Task: estimate the HSE06 on r2SCAN geometries result for an O atom (bonded to 2 In, 1 Ga and 1 Zn at 1.99 to 2.29 Å) in amorphous In-Ga-Zn-O (In:Ga:Zn = 2:1:2) (non-defective cell, melt-quench realization 1) (remark: such values missed their lab check; a learned potential made the glass).
Answer: oxygen-17 quadrupolar coupling C_Q 1.68 MHz

Q: What does hybrid DFT (HSE06) give for interstitial oxygen in amorphous indium gallium zinc oxide (In:Ga:Zn = 3:1:2) (at a site where it rests at charge 0 as a peroxide ion, with O bonded to Ga at 1.92 Å, Zn at 1.98 Å, and O bonded to Ga at 2.02 Å, Ga at 2.09 Å, Fermi level at the conduction band minimum, against ½O2) (remark: a learned potential made the glass; not checked against measurements, and a related check on crystals missed; a single hole may be bound too weakly; one site in one model)?
A: The energy required to form the defect in charge state -1 is 1.09 eV.

Q: What does LAK on r2SCAN geometries give for a Ga atom (bonded to 4 O; 3.70 Å from the defect) at an O vacancy holding one H (charge +1; as H on metal; the missing O was bonded to 2 In and 2 Zn; nearest metals Zn at 2.0 Å, In at 2.2 Å, Zn at 2.2 Å, In at 2.3 Å and Ga at 3.7 Å) in amorphous In-Ga-Zn oxide (In:Ga:Zn = 5:1:6) (remark: such values missed their lab check; a learned potential made the glass)?
A: The gallium-71 quadrupolar coupling C_Q is 34.6 MHz.

Task: estimate the transition-state theory on ωB97M(2)//ωB97M-V result for the gas-phase reaction BMe2(nPr) → BHMe2 + propene (remark: not checked against measurements).
Answer: log10 of the high-pressure-limit rate constant in s⁻¹ at 200 °C -2.9, log10 of the high-pressure-limit rate constant in s⁻¹ at 300 °C -0.2 and log10 of the high-pressure-limit rate constant in s⁻¹ at 400 °C 1.7